| Crystal | Symmetry | System | Method | Result |
|---|---|---|---|---|
| Sc2PTe2 | - | chlorine incorporated on the tellurium sublattice in a sheet, with 4.17% chlorine | DFT (r2SCAN) | thickness t measured between outermost atomic centres 6.964 Å; ⟨dNN⟩ (dopant site, 3-fold coordination) 2.583 Å; relative change in area per atom 0.573 % |
| trigonal Zn5MgS5Se | P3m1 | neutral sulfur monovacancy (site 1 of 5), pure-element reservoirs, 36-atom supercell | DFT (r2SCAN) | defect formation energy 4.15 eV |